DFT results

## InSbS<sub>2</sub>Se (P2<sub>1</sub>/m), 2D sheet, 2 layers thick
HSE06+D3 results
nearest-neighbor distance averaged over all atoms: 2.483 angstrom
geometric thickness (center to center of the outermost atoms): 12.19 angstrom
average interlayer spacing: 6.406 angstrom

## Ni2PbPtO6 (R3), Nb substituting for Pb, 1 in 4
HSE06 results
M<sub>tot</sub> per cell: 0.003 μB
highest spin moment of any atom: 1.701 μB